Computed values

Crystal; Space group; Case; Functional; Remark; Result
Lu2O3; Cmcm; -3% biaxial strain in the (010) plane; PBEsol; doubtful; lowest photon energy hν with α ≥ 10 μm⁻¹ 3.752 eV
PbSnBeMgP4; Aem2; -; GW (G₀W₀@HSE06); -; calculated energy gap 0.97 eV